[r2SCAN meta-GGA] Ni15Sb4As (space group P4/mmm): nearest neighbours (Ni–As) = 2.50 Å, nearest neighbours (Ni–Ni) = 2.50 Å, nearest neighbours (Ni–Sb) = 2.60 Å
[r2SCAN meta-GGA] Al2VS4 (space group C2/m): nearest neighbours (Al–S) = 2.34 Å, nearest neighbours (V–S) = 2.49 Å
[r2SCAN+rVV10] La6As2PTe3 (space group C2/m, No. 12): nearest neighbours (La–P) = 2.97 Å, nearest neighbours (La–As) = 3.04 Å, nearest neighbours (La–Te) = 3.26 Å
[r2SCAN meta-GGA] RhPd4Al5 (space group P4/mmm): nearest neighbours (Rh–Al) = 2.60 Å, nearest neighbours (Pd–Al) = 2.64 Å